compound, system, theory, remark, ΔE_mix vs. isostructural 2D HfSn₃S₈ and 2D HfSn₃Te₈ [meV atom⁻¹]
HfSn₃Te₂S₆, nanosheet, DFT (LDA), doubtful: it includes the strain energy of another functional's geometry, 9.278
HfSn₃Te₄S₄, nanosheet, PET-MAD-S 1.6 (machine-learned potential), -, 5.257